* one added water molecule (whole or as two hydroxyls) in amorphous In-Ga-Zn oxide (In:Ga:Zn = 5:1:3), at a site beside a void where it rests at charge 0 as two hydroxyls, with O bonded to In at 2.15 Å, In at 2.31 Å, and O bonded to Zn at 2.25 Å, In at 2.35 Å, In at 2.42 Å: DD-PBE0 (remark: a learned potential made the glass; not checked against measurements, and a related check on crystals missed; one site in one model; includes a lasting rearrangement of the glass) energy change on splitting the molecule into two hydroxyl groups -1.21 eV
* incorporated water (one molecule, as H2O or two hydroxyls) in low-density InGaZnO$_{4}$ glass (ρ = 5.24 g·cm⁻³), at a site beside a void where it rests at charge 0 as two hydroxyls, with O bonded to Ga at 1.97 Å, Zn at 2.06 Å, In at 2.42 Å, and O bonded to Ga at 1.96 Å, Ga at 1.98 Å: r²SCAN (remark: a learned potential made the glass; not checked against measurements, and a related check on crystals missed; one site in one model) energy change on splitting the molecule into two hydroxyl groups -0.18 eV
* one added water molecule (whole or as two hydroxyls) in amorphous Ga-Zn oxide (Ga:Zn = 1:5), at a site beside a void where it rests at charge 0 as two hydroxyls, with O bonded to Zn at 1.95 Å, Zn at 1.96 Å, and O bonded to Zn at 2.02 Å, Ga at 2.05 Å, Zn at 2.06 Å: r²SCAN (remark: a learned potential made the glass; not checked against measurements, and a related check on crystals missed; one site in one model) energy change on splitting the molecule into two hydroxyl groups -1.12 eV
* one added water molecule (whole or as two hydroxyls) in amorphous Ga2O3, at a site beside a void where it rests at charge 0 as two hydroxyls, with O bonded to Ga at 1.88 Å, Ga at 1.95 Å, and O bonded to Ga at 1.99 Å, Ga at 2.03 Å: HISS (remark: a learned potential made the glass; not checked against measurements, and a related check on crystals missed; one site in one model; includes a lasting rearrangement of the glass) energy change on splitting the molecule into two hydroxyl groups -0.45 eV
* one added water molecule (whole or as two hydroxyls) in amorphous In-Ga-Zn oxide (In:Ga:Zn = 10:1:1), at a site beside a void where it rests at charge 0 as two hydroxyls, with O bonded to In at 2.15 Å, In at 2.17 Å, and O bonded to In at 2.22 Å, In at 2.23 Å, In at 2.25 Å: r²SCAN (remark: a learned potential made the glass; not checked against measurements, and a related check on crystals missed; one site in one model) energy change on splitting the molecule into two hydroxyl groups -1.10 eV
* one added water molecule (whole or as two hydroxyls) in amorphous In-Zn oxide (In:Zn = 2:1), at a site beside a void where it rests at charge 0 as two hydroxyls, with O bonded to Zn at 1.99 Å, In at 2.29 Å, In at 2.33 Å, and O bonded to Zn at 1.94 Å, Zn at 2.06 Å, In at 2.37 Å: DD-PBE0 (remark: a learned potential made the glass; not checked against measurements, and a related check on crystals missed; one site in one model; includes a lasting rearrangement of the glass) energy change on splitting the molecule into two hydroxyl groups -0.84 eV
* single H2O inserted into amorphous In-Ga-Zn oxide (3:1:2 cation ratio) as an intact molecule or an OH pair, mean over sites beside voids: HISS (remark: a learned potential made the glass; not checked against measurements, and a related check on crystals missed) energy change on splitting the molecule into two hydroxyl groups -0.77 eV
* a-In$_{2}$O$_{3}$ containing one excess H2O as molecular water or two hydroxyls, at a site beside a void where it rests at charge 0 as two hydroxyls, with O bonded to In at 2.20 Å, In at 2.23 Å, and O bonded to In at 2.20 Å, In at 2.35 Å, In at 2.42 Å: HSE06 (relaxed in HSE06) (remark: a learned potential made the glass; not checked against measurements, and a related check on crystals missed; one site in one model) energy change on splitting the molecule into two hydroxyl groups -0.60 eV